DFT results

With r²SCAN, we obtain for an O atom (bonded to 4 In; 2.93 Å from the defect) at interstitial H (charge -1; as a hydroxyl; nearest metals Zn at 2.5 Å, In at 2.6 Å, In at 2.9 Å, In at 2.9 Å and In at 3.0 Å) in indium zinc oxide (amorphous, 5 In per 1 Zn) (remark: such values missed their lab check; a learned potential made the glass; it may ionize in a larger cell; metals trap two of the electrons, and in HSE06 such forms are almost never as stable as charge +1) an electric quadrupole coupling constant C_Q of the O-17 nucleus of -2.09 MHz and a quadrupole asymmetry parameter η of 0.48. With HSE06 on r2SCAN geometries, we obtain for an O atom (of a hydroxyl; neighbours Zn at 1.97 Å (which has 4 O), In at 2.10 Å (5 O); H at 0.974 Å; 0.97 Å from the defect) at an O vacancy holding two H (charge +2; as one H on metal and a hydroxyl; the missing O was bonded to 3 In and 1 Zn; nearest metals Zn at 1.9 Å, In at 2.1 Å, In at 2.2 Å, Ga at 3.7 Å and In at 3.8 Å) in amorphous In-Ga-Zn oxide (In:Ga:Zn = 2:1:2) (remark: such values missed their lab check; a learned potential made the glass; the sign means little, as η is near 1) an electric quadrupole coupling constant C_Q of the O-17 nucleus of 6.47 MHz and a quadrupole asymmetry parameter η of 0.92. With HSE06 on r2SCAN geometries, we obtain for an O atom (bonded to 3 In and 1 Ga; 3.24 Å from the defect) at an O vacancy holding one H (charge +1; as H on metal; the missing O was bonded to 3 In and 1 Ga; nearest metals In at 2.2 Å, In at 2.2 Å, In at 2.2 Å, Ga at 2.3 Å and Ga at 4.0 Å) in indium gallium oxide (amorphous, 2 In per 1 Ga) (remark: such values missed their lab check; a learned potential made the glass) an electric quadrupole coupling constant C_Q of the O-17 nucleus of 2.16 MHz. With HSE06 on r2SCAN geometries, we obtain for an O atom (bonded to 3 Ga; 2.85 Å from the defect) at an O vacancy holding two H (charge +2; as one H on metal and a hydroxyl; the missing O was bonded to 3 Ga; nearest metals Ga at 1.8 Å, Ga at 1.8 Å, Ga at 2.5 Å, Ga at 3.3 Å and Ga at 3.4 Å) in gallium zinc oxide (amorphous, 5 Ga per 1 Zn) (remark: such values missed their lab check; a learned potential made the glass) an electric quadrupole coupling constant C_Q of the O-17 nucleus of 4.51 MHz. With HSE06 on r2SCAN geometries, we obtain for an O atom (bonded to 1 Ga and 3 Zn at 1.95 to 2.03 Å) in amorphous Ga-Zn oxide (Ga:Zn = 1:5) (defect-free, quenched sample 3) (remark: such values missed their lab check; a learned potential made the glass) an electric quadrupole coupling constant C_Q of the O-17 nucleus of 2.07 MHz. Calculations on an O atom (bonded to 3 In and 1 Zn; 2.58 Å from the defect) at an O vacancy with one H 4.4 Å away (charge +1; as H on metal; the missing O was bonded to 2 Ga and 1 Zn; the metals nearest to the vacant site are Ga at 1.8 Å, Ga at 2.0 Å, Zn at 2.7 Å, Zn at 2.9 Å and Zn at 3.2 Å) in amorphous InGaZnO4 generated with a cooling rate of 3 K/ps with HSE06 on r2SCAN geometries (remark: such values missed their lab check; a learned potential made the glass) yield an electric quadrupole coupling constant C_Q of the O-17 nucleus of 2.01 MHz. Calculations on an O atom (bonded to 2 Ga and 1 Zn; 2.91 Å from the defect) at an O vacancy holding one H (charge -1; as H on metal; the missing O was bonded to 1 Ga and 3 Zn; nearest metals Zn at 1.5 Å, Ga at 1.7 Å, Zn at 2.0 Å, Zn at 2.3 Å and Ga at 3.5 Å) in amorphous In-Ga-Zn oxide (In:Ga:Zn = 1:3:6) with HSE06 on r2SCAN geometries (remark: such values missed their lab check; a learned potential made the glass; metals trap two of the electrons, and in HSE06 such forms are almost never as stable as charge +1) yield an electric quadrupole coupling constant C_Q of the O-17 nucleus of 6.19 MHz. With r²SCAN, we obtain for an O atom (bonded to 2 Ga and 1 Zn at 1.83 to 1.92 Å) in gallium zinc oxide (amorphous, 1 Ga per 2 Zn) (defect-free, melt-quenched sample 3) (remark: such values missed their lab check; a learned potential made the glass) an electric quadrupole coupling constant C_Q of the O-17 nucleus of 4.24 MHz and a quadrupole asymmetry parameter η of 0.55. With LAK on r2SCAN geometries, we obtain for an O atom (bonded to 1 In and 3 Zn; 3.92 Å from the defect) at an O vacancy with one H 4.6 Å away (charge -1; as H on metal; the missing O was bonded to 3 In and 1 Zn; the metals nearest to the vacant site are In at 1.7 Å, In at 2.3 Å, In at 2.5 Å, In at 2.5 Å and Zn at 3.5 Å) in indium zinc oxide (amorphous, 1 In per 1 Zn) (remark: such values missed their lab check; a learned potential made the glass; it may ionize in a larger cell; metals trap two of the electrons, and in HSE06 such forms are almost never as stable as charge +1; the sign means little, as η is near 1) an electric quadrupole coupling constant C_Q of the O-17 nucleus of -2.38 MHz. With HSE06 on r2SCAN geometries, we obtain for an O atom (bonded to 1 In and 2 Ga; 2.61 Å from the defect) at an O vacancy (charge +2; the missing O was bonded to 3 Ga; nearest metals Ga at 2.2 Å, Ga at 2.3 Å, Ga at 2.3 Å, Ga at 3.4 Å and In at 3.4 Å) in amorphous In-Ga oxide (In:Ga = 1:5) (remark: such values missed their lab check; a learned potential made the glass) an electric quadrupole coupling constant C_Q of the O-17 nucleus of 4.79 MHz. Calculations on an O atom (neighbours Ga at 1.87 Å (which has 4 O), Zn at 2.13 Å (5 O), Ga at 2.19 Å (5 O), In at 2.26 Å (6 O); 2.6 Å from the defect) at an O vacancy (charge +2; the missing O was bonded to 1 In and 2 Ga; nearest metals In at 2.2 Å, Ga at 2.4 Å, Ga at 2.8 Å, Ga at 2.9 Å and Zn at 3.0 Å) in amorphous indium gallium zinc oxide with an atomic ratio of In:Ga:Zn = 1:3:2 with LAK on r2SCAN geometries (remark: such values missed their lab check; a learned potential made the glass) yield an electric quadrupole coupling constant C_Q of the O-17 nucleus of -3.64 MHz and a quadrupole asymmetry parameter η of 0.30. Calculations on an O atom (bonded to 2 In and 1 Ga at 1.79 to 2.30 Å) in indium gallium oxide (amorphous, 1 In per 2 Ga) (defect-free, melt-quenched sample 5) with r²SCAN (remark: such values missed their lab check; a learned potential made the glass) yield an electric quadrupole coupling constant C_Q of the O-17 nucleus of 5.81 MHz and a quadrupole asymmetry parameter η of 0.74. With r²SCAN, we obtain for an O atom (bonded to 2 In and 1 Ga; 3.15 Å from the defect) at an O vacancy holding one H (charge +1; as H on metal; the missing O was bonded to 1 In and 3 Zn; nearest metals Zn at 1.8 Å, Zn at 1.8 Å, Zn at 2.0 Å, In at 2.4 Å and Ga at 3.6 Å) in amorphous indium gallium zinc oxide with an atomic ratio of In:Ga:Zn = 1:1:4 (remark: such values missed their lab check; a learned potential made the glass) an electric quadrupole coupling constant C_Q of the O-17 nucleus of 4.16 MHz and a quadrupole asymmetry parameter η of 0.80. Calculations on an O atom (bonded to 2 In and 2 Zn at 1.98 to 2.15 Å) in amorphous In-Ga-Zn oxide (In:Ga:Zn = 3:2:1) (defect-free, quenched sample 5) with HSE06 on r2SCAN geometries (remark: such values missed their lab check; a learned potential made the glass) yield an electric quadrupole coupling constant C_Q of the O-17 nucleus of -1.88 MHz. With LAK on r2SCAN geometries, we obtain for an O atom (bonded to 1 Ga and 2 Zn; 3.42 Å from the defect) at an O vacancy holding two H (charge +2; as one H on metal and a hydroxyl; the missing O was bonded to 1 In, 1 Ga and 2 Zn; nearest metals Zn at 2.0 Å, Zn at 2.0 Å, In at 2.2 Å, Ga at 2.4 Å and Zn at 3.4 Å) in amorphous indium gallium zinc oxide with an atomic ratio of In:Ga:Zn = 1:1:2 (remark: such values missed their lab check; a learned potential made the glass) an electric quadrupole coupling constant C_Q of the O-17 nucleus of 4.09 MHz. Calculations on an O atom (bonded to 1 In and 3 Zn; 3.07 Å from the defect) at an O vacancy holding one H (charge -1; as H on metal; the missing O was bonded to 4 Zn; nearest metals Zn at 1.7 Å, Zn at 1.8 Å, Zn at 1.9 Å, Zn at 2.1 Å and Zn at 3.2 Å) in indium zinc oxide (amorphous, 1 In per 5 Zn) with r²SCAN (remark: such values missed their lab check; a learned potential made the glass; it may ionize in a larger cell; metals trap two of the electrons, and in HSE06 such forms are almost never as stable as charge +1; the sign means little, as η is near 1) yield an electric quadrupole coupling constant C_Q of the O-17 nucleus of -1.42 MHz and a quadrupole asymmetry parameter η of 0.93. With HSE06 on r2SCAN geometries, we obtain for an O atom (bonded to 2 Ga and 1 Zn; to 3 Ga without the defect; 2.54 Å from the defect) at an O vacancy (charge 0; the missing O was bonded to 2 In, 1 Ga and 1 Zn; nearest metals Zn at 1.4 Å, In at 1.8 Å, In at 2.3 Å, Ga at 2.7 Å and Ga at 3.8 Å) in amorphous indium gallium zinc oxide with an atomic ratio of In:Ga:Zn = 2:3:1 (remark: such values missed their lab check; a learned potential made the glass; the sign means little, as η is near 1) an electric quadrupole coupling constant C_Q of the O-17 nucleus of 3.57 MHz. Calculations on an O atom (bonded to 1 In, 1 Ga and 1 Zn; 3.30 Å from the defect) at interstitial H (charge -1; as a hydroxyl; nearest metals Ga at 2.3 Å, Ga at 2.4 Å, In at 2.5 Å, Ga at 2.6 Å and In at 2.9 Å) in amorphous indium gallium zinc oxide with an atomic ratio of In:Ga:Zn = 1:2:1 with HSE06 on r2SCAN geometries (remark: such values missed their lab check; a learned potential made the glass; metals trap two of the electrons, and in HSE06 such forms are almost never as stable as charge +1; includes a lasting rearrangement of the glass) yield an electric quadrupole coupling constant C_Q of the O-17 nucleus of 5.95 MHz. Calculations on an O atom (bonded to 4 In; 2.86 Å from the defect) at interstitial H (charge -1; as a hydroxyl; nearest metals Ga at 2.4 Å, Zn at 2.5 Å, In at 2.6 Å, In at 2.8 Å and In at 2.9 Å) in amorphous indium gallium zinc oxide with an atomic ratio of In:Ga:Zn = 3:1:1 with LAK on r2SCAN geometries (remark: such values missed their lab check; a learned potential made the glass; it may ionize in a larger cell; metals trap two of the electrons, and in HSE06 such forms are almost never as stable as charge +1; includes a lasting rearrangement of the glass; the sign means little, as η is near 1) yield an electric quadrupole coupling constant C_Q of the O-17 nucleus of 2.57 MHz. With r²SCAN, we obtain for an O atom (neighbours Ga at 1.90 Å (which has 5 O), Zn at 1.99 Å (3 O), In at 2.20 Å (5 O), In at 2.22 Å (5 O); 2.56 Å from the defect) at interstitial H (charge -1; as H on metal; nearest metals Zn at 1.8 Å, In at 1.9 Å, Ga at 2.9 Å, Zn at 2.9 Å and In at 3.1 Å) in amorphous indium gallium zinc oxide with an atomic ratio of In:Ga:Zn = 1:4:1 (remark: such values missed their lab check; a learned potential made the glass; usually not the lowest form at this charge) an electric quadrupole coupling constant C_Q of the O-17 nucleus of 3.03 MHz and a quadrupole asymmetry parameter η of 0.51. With r²SCAN, we obtain for an O atom (bonded to 3 Ga at 1.85 to 2.08 Å) in amorphous Ga-Zn oxide (Ga:Zn = 2:1) (defect-free, quenched sample 3) (remark: such values missed their lab check; a learned potential made the glass) an electric quadrupole coupling constant C_Q of the O-17 nucleus of 5.63 MHz and a quadrupole asymmetry parameter η of 0.49. With HSE06 on r2SCAN geometries, we obtain for an O atom (bonded to 1 In, 2 Ga and 1 Zn; 2.83 Å from the defect) at interstitial H (charge +1; as a hydroxyl; nearest metals Zn at 2.5 Å, In at 2.5 Å, In at 2.8 Å, In at 2.9 Å and Ga at 2.9 Å) in amorphous indium gallium zinc oxide with an atomic ratio of In:Ga:Zn = 3:1:2 (remark: such values missed their lab check; a learned potential made the glass) an electric quadrupole coupling constant C_Q of the O-17 nucleus of 3.35 MHz. Calculations on an O atom (bonded to 4 In at 2.06 to 2.34 Å) in amorphous In-Zn oxide (In:Zn = 2:1) (defect-free, quenched sample 7) with r²SCAN (remark: such values missed their lab check; a learned potential made the glass; the sign means little, as η is near 1) yield an electric quadrupole coupling constant C_Q of the O-17 nucleus of -2.21 MHz and a quadrupole asymmetry parameter η of 0.94. Calculations on an O atom (bonded to 3 Ga; 3.91 Å from the defect) at an O vacancy holding one H (charge +1; as H on metal; the missing O was bonded to 2 In and 2 Ga; nearest metals Ga at 2.1 Å, In at 2.2 Å, Ga at 2.4 Å, In at 2.9 Å and In at 3.4 Å) in indium gallium oxide (amorphous, 1 In per 1 Ga) with LAK on r2SCAN geometries (remark: such values missed their lab check; a learned potential made the glass; the structure isn't a minimum in HSE06) yield an electric quadrupole coupling constant C_Q of the O-17 nucleus of 4.54 MHz.